ordered Ga0.75Al0.25N (space group R3m), -0.8% axial strain in the [11-20] direction by HSE (remark: without LO-TO splitting) -> highest phonon wavenumber at q = 0 (without LO–TO splitting) 798 1/cm
Ba4SbP (space group P4/mmm) by r²SCAN -> E_form -1.04 eV atom⁻¹
NiCoGe2 (space group Pmc2_1) by optB88-vdW -> theoretical energy gap 0.00 eV
HgLi2SiTe4 (space group I-42m) by GGA-PBEsol (remark: without LO-TO splitting) -> highest phonon wavenumber at q = 0 (without LO–TO splitting) 374 1/cm
CaN2Cl2 (space group C2/m), (001) biaxial strain, ε = +2.4% by HSE06+D3 -> theoretical minimum direct band gap 7.194 eV, strain energy 2.747 meV atom⁻¹, avg. in-plane stress (+ = tension) 0.798 GPa
PdFe3B2 (space group Fmm2) by SevenNet-l3i5 (machine-learned potential) (remark: without LO-TO splitting) -> highest phonon wavenumber at q = 0 (without LO–TO splitting) 470 1/cm
Cd2CsRbAs2 (space group P-3m1) by SevenNet-l3i5 (machine-learned potential) -> incompressibility 20 GPa
YRuSi (space group P4/nmm), on the lattice of YFeSi by HSE -> N(E) within ~0.2 eV of E_F 0.465 states/eV per atom
F (space group C2/m) by PBEsol+D3(BJ) (remark: without LO-TO splitting) -> highest phonon wavenumber at q = 0 (without LO–TO splitting) 956 1/cm
CdBaSe2 (space group P6_3/mmc) by LDA -> hole conductivity effective mass (directional harmonic mean) 0.239 m_0
Ni2Cr (space group Cmcm) by RPA@r²SCAN -> E_form -0.01 eV atom⁻¹
La2LuO3 (space group P-3m1) by r²SCAN -> atomic volume 15.6 Å3/atom
SrBaB2Se5 (space group P1) by r²SCAN (remark: without LO-TO splitting) -> highest phonon wavenumber at q = 0 (without LO–TO splitting) 804 1/cm
TaSiC2 (space group P63mc) by PET-OMAD-S (machine-learned potential) -> E_form 0.08 eV atom⁻¹
PtSBr2 (space group P2_1/m), (100) biaxial strain, ε = +2% by r²SCAN+rVV10 -> atomic volume 25.1 Å3/atom
Al2InN3 (space group I-4m2) by HLE17 -> theoretical minimum direct band gap 2.167 eV
CdAgCaSi2 (space group I-4m2) by mBEEF -> N(E) within ~0.2 eV of E_F 0.179 states/eV per atom
In4ZnP4Se (space group R3m) by HSE -> theoretical minimum direct band gap 1.339 eV
AuNaC2 (space group C2/m) by GGA-PBEsol -> max. Γ phonon freq. (computed cell) 1998 1/cm
CdRb2F2Cl2 (space group I4/mmm), external pressure of 6 GPa by GGA-PBEsol -> atomic volume 20.3 Å3/atom
ThNa2Br5Cl (space group Cm) by PET-OMat-S+D3(BJ) (machine-learned potential) -> G_Hill 6.02 GPa, modulus of elasticity (Hill average) 15.42 GPa, max. Γ phonon freq. (computed cell) 250.9 1/cm, enthalpy of mixing ΔH_mix from the P-31m end members Na2ThBr6 and Na2ThCl6 1.089 meV atom⁻¹, Poisson's ratio (Hill) 0.281
ScAlN2 (space group I41/amd), +1.5% biaxial strain in the (001) plane, other dimensions held by PBE0 -> theoretical minimum direct band gap 2.863 eV
PbSnHgMgP4 (space group I-4) by HSE -> theoretical energy gap 0.76 eV
Nb3TaP4O4 (space group Cm) by GGA-PBEsol -> atomic volume 18.4 Å3/atom